DFT results

hydroxyl-terminated wurtzite ZnO(0001) with bridging OH at a surface density of 5.6 nm⁻², intact adsorbed SiH2Cl2, coverage = 0.92/nm2; r²SCAN on r²SCAN+rVV10 geometries (remark: the slab has an unscreened polarization field; at best metastable, as a reacted form is lower; a bond of the surface opens); change in the vacuum energy level from the adsorbate-free to the adsorbate-covered surface: 1.78 eV
HfZrO4 (Pc), S-for-O substitution, on the O sublattice with 2 Hf and 1 Zr neighbours, average bond length 2.11 Å, total magnetization 1 μB for q = +3 and 0 μB for q = +2, in a metastable structure at q = +3; DD-r²SCAN (remark: one charge is never the lowest (negative U); from an extrapolated curve; such barriers missed their lab check, and real ones can be far lower); electron capture barrier E_b (classical, CCD, initial charge state q = +3): 2.45 eV
GaN(0001) surface with Cl at three-quarter coverage with respect to the top Ga layer, one impact of a neutral 25 eV Ar atom, normal incidence, aimed 0.1 Å from the highest atom (Cl), path passing 0.13 Å from Cl 2.1 Å above the top and 0.40 Å from Ga at the top, slab at 0 K; r²SCAN+rVV10 on r²SCAN geometries (remark: not checked against measurements; one trajectory, not a mean; too near zero to tell its sign); E(relaxed slab) + E(departed species at rest) − E(initial slab) − E(free projectile): 0.02 eV
amorphous Ga-Zn mixed oxide with a molar Ga-to-Zn ratio of 1:2, Zn atom (bonded to 4 O; 3.20 Å from the defect) at an O vacancy holding one H (charge +1; as H on metal; the missing O was bonded to 1 Ga and 3 Zn; nearest metals Ga at 1.9 Å, Zn at 2.0 Å, Zn at 2.5 Å, Zn at 2.6 Å and Zn at 3.5 Å); DFT-r2SCAN (remark: not checked against measurements; a learned potential made the glass; without the cell's charged background, about 0.2 eV higher per unit of positive charge; with the core hole its sign may differ); initial-state zinc 1s core-electron binding energy minus its mean value in the film without defects: -0.14 eV; initial-state ΔBE(Zn 1s) vs. the same atom without the defect: 0.06 eV
Si–Si bond rupture in aqueous medium with OH⁻ as the etching species (silicon represented by the cluster Si(SiH3)(OH)2–SiH3), associative path, 1 extra explicit water, 1 M etchant; PBE0-D3(BJ)/SMD//B3LYP-D4 (remark: this method missed its lab check; with so few waters the separated reactants lie too high, so the etchant seems too reactive); ΔG of the product complex vs. separated reactants (25 °C): -121.4 kJ mol⁻¹
In2O3:Mo (Ia-3, [Mo] = 4.8×10²⁰ cm⁻³, 1.56% of In sites), neutral dopants in a periodic supercell, site with 6 O neighbours, lattice fixed at the undoped host's r2SCAN values, site symmetry -3; DFT-r2SCAN (remark: not checked against measurements; another form is close in energy, and other methods may prefer it; dopant states pin the Fermi level, so the carrier count is an estimate); SOC correction to E_F − E_C in a rigid-band model of the pristine host at equal electron density: -0.001 eV
NbSi2 (P6222), Ni-for-Si substitution, rich limits from the elemental reference phases or the onset of spontaneous vacancy formation, neglecting secondary compound phases; RPBE on r²SCAN geometries (remark: not checked against measurements); solution energy of Ni under Nb-rich conditions, relative to bulk Ni: 0.04 eV; solution energy of Ni under Si-rich conditions, relative to bulk Ni: 0.83 eV
Al(C2H5)2I(ads) → Al(C2H5)2(ads) + I(ads) on Al/Cu-terminated θ-CuAl2(101); harmonic transition-state theory on optB88-vdW//rev-vdW-DF2 (remark: the same calculation in rev-vdW-DF2 missed its lab check on barriers; a bond is so stretched that an adsorbate may be little more than its pieces; no saddle was found on the path); log10 k_f(200 °C) in s⁻¹: 11.8; log10 k_f(300 °C) in s⁻¹: 12.1; log10 k_f(400 °C) in s⁻¹: 12.3
initially bare NbN (100) (10.3 nm⁻² N → O), A = 0.78 nm² per surface cell; r²SCAN+rVV10 (remark: a rebuilt layer, which a real surface needn't reach); WF: 4.00 eV; shift in work function (ΔΦ) caused by the surface modification: 0.83 eV
(100) silicon with a 2×1 dimer reconstruction and every dimer atom singly H-terminated, etch step (*Si)2(*SiH)Si• + NF3(g) → (*Si)2(*SiH)SiF + NF2(g) (the dangling bond taking F from NF3), 1.18 nm² slab model; RPBE//r²SCAN+rVV10 (remark: not checked against measurements); reactant adsorption energy (negative if bound): 0.14 eV; ΔE (separated reactants → separated products): -3.01 eV; adsorbed product complex energy with respect to the isolated reactants: -2.85 eV; desorption energy E_des of the volatile product: -0.16 eV
InP (110) surface, otherwise clean, reaction AsH2* → AsH* + H* (decomposition of an adsorbed fragment; the group's H moves to a surface P atom that is three or more bonds from its site) at two bonded surface atoms (In-AsH2 and P-H), lateral cell area of 1.47 nm²; transition-state theory on RPBE//r²SCAN+rVV10 (remark: r2SCAN+rVV10 missed its lab check on barriers); log10 of the rate constant in s⁻¹ at 400 °C: 2.9; log10 of the rate constant in s⁻¹ at 550 °C: 4.6; log10 of the rate constant in s⁻¹ at 700 °C: 5.7
monoclinic ZrO2 (P21/c), C–Ga complex (C_O–Ga_Zr), lowest-energy configuration for each charge state; DFT-HSE06 (remark: not checked against measurements); relaxation volume for q = +2, E_F at the VBM: 3.3 Å^3; defect relaxation volume in charge state +2 at E_F = E_CBM: 2.2 Å^3